According to PET-OMat-S (machine-learned potential), Nb2TiCN2 (space group P-3m1) has a lowest zone-center optical phonon frequency (negative if imaginary) of 110.6 cm-1.